Simulation summary

Q: What does DD-r2SCAN give for N(O)–V(O) in monoclinic hafnium oxide (at O sites with 4 Hf neighbors (average 2.20 Å) and 3 Hf neighbors (average 2.08 Å), spin moment 1 μB in the +2 charge state and 0 μB in the +1 charge state, with the +2 charge state in a metastable structure) (remark: one charge is never the lowest (negative U); such values missed their lab check)?
A: The reorganization energy in charge state +2, from the optimized geometry of charge state +1 is 1.19 eV, the Huang-Rhys parameter for charge state +2, from the relaxed geometry of charge state +1 is 42, the effective phonon energy ħΩ in charge state +2, along the +2/+1 configuration coordinate is 24 meV, the reorganization energy in charge state +1, from the optimized geometry of charge state +2 is 1.35 eV, the Huang-Rhys parameter for charge state +1, from the relaxed geometry of charge state +2 is 43 and the effective phonon energy ħΩ in charge state +1, along the +2/+1 configuration coordinate is 27 meV.

Q: What does HSE06 hybrid DFT give for S(C)–N(i) in 4H-silicon carbide (at a hexagonal (h) C lattice site, total spin moment 1 μB in the 0 charge state and 0 μB in the -1 charge state, a metastable rather than ground state in the 0 charge state) (remark: one charge is never the lowest (negative U); such values missed their lab check)?
A: The reorganization energy in charge state 0, from the optimized geometry of charge state -1 is 0.54 eV, the Huang-Rhys parameter for charge state 0, from the relaxed geometry of charge state -1 is 8.9, the effective phonon energy ħΩ in charge state 0, along the 0/-1 configuration coordinate is 55 meV, the reorganization energy in charge state -1, from the optimized geometry of charge state 0 is 0.68 eV, the Huang-Rhys parameter for charge state -1, from the relaxed geometry of charge state 0 is 10 and the effective phonon energy ħΩ in charge state -1, along the 0/-1 configuration coordinate is 62 meV.